According to G₀W₀@r2SCAN (with r2SCAN's spin-orbit coupling added), ordered LiSn$_{0.5}$Ge$_{0.5}$S$_{2}$ [C2, #5] has a theoretical least direct gap by G0W0 with spin-orbit coupling of 3.16 eV and a theoretical excess of the least direct gap over the band gap by G0W0 with spin-orbit coupling of 0.25 eV. According to G₀W₀@r2SCAN (with r2SCAN's spin-orbit coupling added), BaSrInNbO6 [F-43m] has a theoretical least direct gap by G0W0 with spin-orbit coupling of 5.64 eV and a theoretical excess of the least direct gap over the band gap by G0W0 with spin-orbit coupling of 0.05 eV. According to G₀W₀@r2SCAN (with r2SCAN's spin-orbit coupling added), chalcopyrite MgSnP$_{2}$ has a theoretical least direct gap by G0W0 with spin-orbit coupling of 2.38 eV and a theoretical excess of the least direct gap over the band gap by G0W0 with spin-orbit coupling of 0.00 eV. At the G₀W₀@r2SCAN (with r2SCAN's spin-orbit coupling added) level, Na$_{2}$SnAs$_{2}$ [Cmc2$_{1}$, #36] shows a theoretical least direct gap by G0W0 with spin-orbit coupling of 0.52 eV and a theoretical excess of the least direct gap over the band gap by G0W0 with spin-orbit coupling of 0.00 eV. According to G₀W₀@r2SCAN (with r2SCAN's spin-orbit coupling added), NaTlO [Cm] has a theoretical least direct gap by G0W0 with spin-orbit coupling of 2.73 eV and a theoretical excess of the least direct gap over the band gap by G0W0 with spin-orbit coupling of 0.31 eV. At the G₀W₀@r2SCAN (with r2SCAN's spin-orbit coupling added) level, Tl$_{4}$SrV$_{2}$O$_{8}$ [I4$_{1}$/a, #88] shows a theoretical least direct gap by G0W0 with spin-orbit coupling of 4.42 eV and a theoretical excess of the least direct gap over the band gap by G0W0 with spin-orbit coupling of 0.07 eV. According to G₀W₀@r2SCAN (with r2SCAN's spin-orbit coupling added), ordered Cs$_{0.6}$Rb$_{0.2}$K$_{0.2}$I [P4mm, #99] has a theoretical least direct gap by G0W0 with spin-orbit coupling of 5.90 eV and a theoretical excess of the least direct gap over the band gap by G0W0 with spin-orbit coupling of 0.00 eV. At the G₀W₀@r2SCAN (with r2SCAN's spin-orbit coupling added) level, Cs$_{2}$GeSe$_{3}$ [C2/m, #12] shows a theoretical least direct gap by G0W0 with spin-orbit coupling of 3.68 eV and a theoretical excess of the least direct gap over the band gap by G0W0 with spin-orbit coupling of 0.11 eV.